Simulation summary

Formula  Symmetry  Theory  Result  experiment
tetragonal Fe$_2$Nb$_2$Y  I4/mmm, tetragonal  r2SCAN+SOC  MAE/V 0.15 MJ/m³; magnetocrystalline anisotropy energy 0.042 meV per magnetic atom  -
monoclinic V$_2$TiS$_6$  C2/m, monoclinic  r2SCAN+SOC  MAE/V 0.018 MJ/m³; magnetocrystalline anisotropy energy 0.0096 meV per magnetic atom  -
hexagonal AuCoV$_4$C$_2$  P$\bar{6}$m2, hexagonal  r2SCAN+SOC  MAE/V 0.087 MJ/m³; magnetocrystalline anisotropy energy 0.051 meV per magnetic atom  -
tetragonal MnScLaGe$_2$  I$\bar{4}$m2, tetragonal  r2SCAN+SOC  MAE/V 0.036 MJ/m³; magnetocrystalline anisotropy energy 0.024 meV per magnetic atom  -
trigonal Co$_3$Fe$_2$Ge  P$\bar{3}$m1, trigonal  r2SCAN+SOC  MAE/V -0.020 MJ/m³; magnetocrystalline anisotropy energy -0.0017 meV per magnetic atom  -
orthorhombic MnCaNaO$_4$  Cmcm, orthorhombic  r2SCAN+SOC  MAE/V 0.0091 MJ/m³; magnetocrystalline anisotropy energy 0.0054 meV per magnetic atom  -
hexagonal Zn$_3$CoNb$_2$  P6$_3$/mmc, hexagonal  r2SCAN+SOC  MAE/V -0.16 MJ/m³; magnetocrystalline anisotropy energy -0.084 meV per magnetic atom  -
cubic potassium hexachlorotechnetate (K$_2$TcCl$_6$)  Fm$\bar{3}$m, cubic  r2SCAN+SOC  MAE/V 0.015 MJ/m³  -
NiPt6Cu5  P2/m  r2SCAN+SOC  MAE/V 1.46 MJ/m³; magnetocrystalline anisotropy energy 1.5 meV per magnetic atom  -
trigonal CuNi$_2$  P$\bar{3}$m1, trigonal  r2SCAN+SOC  MAE/V -0.66 MJ/m³; magnetocrystalline anisotropy energy -0.066 meV per magnetic atom  -
hexagonal MnZr$_6$As$_2$  P$\bar{6}$2m, hexagonal  r2SCAN+SOC  MAE/V 0.13 MJ/m³; magnetocrystalline anisotropy energy 0.14 meV per magnetic atom  -
xifengite (Fe$_5$Si$_3$)  -  r2SCAN+SOC  MAE/V 0.14 MJ/m³; magnetocrystalline anisotropy energy 0.016 meV per magnetic atom  -
Fe4Si  I4/m  r2SCAN+SOC  MAE/V -0.39 MJ/m³; magnetocrystalline anisotropy energy -0.036 meV per magnetic atom  Fe4Si (bcc, Im-3m): magnetic anisotropy constant = 0.008 MJ/m³
orthorhombic AlCr$_5$  Cmmm, orthorhombic  r2SCAN+SOC  MAE/V 0.010 MJ/m³; magnetocrystalline anisotropy energy 0.0010 meV per magnetic atom; μ₀H_a 0.060 T; upper bound on (BH)_max 18 kJ/m³  -
CaMnO3  Imma  r2SCAN+SOC  MAE/V 0.055 MJ/m³; magnetocrystalline anisotropy energy 0.018 meV per magnetic atom  -
NbCo3  R-3m  r2SCAN+SOC  MAE/V 0.079 MJ/m³; magnetocrystalline anisotropy energy 0.0078 meV per magnetic atom; μ₀H_a 0.44 T; magnetic hardness parameter √(K/(μ₀M_s²)) 0.70; upper bound on (BH)_max 41 kJ/m³  -